compound & space group & system & functional & remark & density of states within about 0.4 eV of the Fermi level [states/eV per atom] \\
\hline
beta-W & - & - & HSE06 & - & 0.270 \\
V$_2$Ti$_2$GeSi & P4mm, No. 99 & niobium at the vanadium position, on 1 of 8 sublattice sites & HSE06 & - & 0.412 \\
ZnHf$_3$O & Cmcm, No. 63 & nickel at the zinc position, on 1 of 6 sublattice sites & MVS & - & 0.517 \\
Cu$_7$Ni & P2/m, No. 10 & - & r²SCAN+rVV10 & - & 0.417 \\
Bi$_4$InBa & F$\bar{4}$3m, No. 216 & magnesium at the indium position, on 1 of 4 sublattice sites & LDA & doubtful & 0.605 \\
Sr3PtPd8 & C2/m & Ag substituting for Pd (7-fold site), 1 in 24 & HSE06 & - & 0.438 \\
D019 SnTi$_3$ & P6$_3$/mmc, No. 194 & - & vdW-DF & - & 1.255 \\
Cu3Si & C2/m & In substituting for Si, 1 in 8 & LDA & - & 0.299 \\